Simulation summary

* bare TiN(100), (ethylcyclopentadienyl)(pyrrolyl)ruthenium adsorbed on a full inhibitor layer of bis(dimethylamino)dimethylsilane (bound by SiMe2(NMe2)2 → SiC4H12N* + C2H6N*; 1.1 per nm²), less one molecule per cell,, 1.78 nm² cell: r2SCAN+rVV10 (remark: not checked against measurements) molecular adsorption energy (negative if bound) -2.64 eV
* W(110), with half a layer of O in threefold hollows (2×1), HfCl4 adsorbed on a full inhibitor layer of (dimethylamino)trimethylsilane (bound by SiMe3(NMe2) → SiC3H9* + C2H6N*; 1.2 per nm²), 1.70 nm² cell: optB88-vdW//r2SCAN+rVV10 (remark: not checked against measurements) molecular adsorption energy (negative if bound) -1.58 eV
* amorphous SiO₂ with 4.1 OH/nm², bis(N,N'-diisopropylacetamidinato)cobalt adsorbed on a full inhibitor layer of (dimethylamino)trimethylsilane (bound by SiMe3(NMe2) + H* → SiC3H9* + C2H7N; 2.8 per nm²), less one molecule per cell,, 1.45 nm² cell: r2SCAN+rVV10 (remark: not checked against measurements; one patch of a glass that a learned potential made; the slab has a lower form) molecular adsorption energy (negative if bound) -0.82 eV
* Cl-covered m-HfO₂(1̄11) (terminal: 2.3 nm⁻², bridging: 6.9 nm⁻²), tetrakis(tert-butoxo)hafnium adsorbed, 1.31 nm² cell: rev-vdW-DF2//r2SCAN+rVV10 (remark: not checked against measurements; includes the strain of a crowded layer) molecular adsorption energy (negative if bound) -0.87 eV
* Al₂O₃ (amorphous, bare surface), bis(ethylbenzene)molybdenum adsorbed, 1.11 nm² cell: rev-vdW-DF2//r2SCAN+rVV10 (remark: this method missed its lab check on desorption; crowded by its periodic images; includes a rearrangement of the surface; one patch of a glass that a learned potential made) molecular adsorption energy (negative if bound) -1.62 eV
* clean (0001) facet of Ru, tetrakis(ethylmethylamido)hafnium adsorbed on a full inhibitor layer of pyridine (bound by pyridine → pyridine*; 2.5 per nm²), 1.57 nm² cell: optB88-vdW//r2SCAN+rVV10 (remark: not checked against measurements) molecular adsorption energy (negative if bound) -1.15 eV
* clean (111) facet of Cu, bis(cyclopentadienyl)dimethylhafnium adsorbed on a full inhibitor layer of 3-hexyne (bound by hexyne → C6H9* + ½ H2; 2.7 per nm²), 1.48 nm² cell: rev-vdW-DF2//r2SCAN+rVV10 (remark: not checked against measurements) molecular adsorption energy (negative if bound) -0.50 eV